Calculated properties

1. exchange reaction Ga(CH$_3$)$_2$F(g) + Al(CH$_3$)$_3$(g) → Ga(CH$_3$)$_3$(g) + Al(CH$_3$)$_2$F(g): ωB97X-D3(BJ) R_Ga–F (reacting bond in reactant 1) 1.78 Å, Mayer's bond order for the reacting gallium-fluorine bond in the first-listed reactant 0.93, q(Ga) (Hirshfeld, reactant 1) 0.59 e, separation between the Al and C atoms of the second reactant's reacting bond 1.96 Å, Mayer bond order of the second reactant's reacting aluminum–carbon bond 1.05, Hirshfeld partial charge on the Al atom of the second reactant 0.59 e
2. an intermediate of the gas-phase ligand exchange HfF4 + Ga(CH3)3 → Hf(CH3)F3 + Ga(CH3)2F, singlet, with both the old and the new bonds: ωB97X-D3(BJ) r(Ga–F) for the bond made in the reaction 2.05 Å, gallium-fluorine bond order from Mayer analysis for the bond that the reaction forms 0.34